First-principles data

amorphous InGaZnO4, O atom (bonded to 1 In, 1 Ga and 2 Zn; 3.35 Å from the defect) at interstitial H (charge -1; as H on metal; nearest metals Zn at 1.7 Å, Ga at 1.8 Å, Zn at 2.7 Å, Ga at 2.9 Å and Zn at 3.0 Å) | LAK on r2SCAN geometries (remark: such values missed their lab check; a learned potential made the glass; usually not the lowest form at this charge) | oxygen-17 quadrupolar coupling C_Q 1.09 MHz